Computed values

## molybdenum (Im-3m), Sn randomly substituted for Mo, 6.0 defects per 100 lattice sites
DFT (PBEsol) results
smallest nearest-neighbour separation between tin atoms: 2.87 angstrom
minimum Sn–Mo nearest-neighbor distance: 2.69 angstrom
smallest nearest-neighbour separation between molybdenum atoms: 2.56 angstrom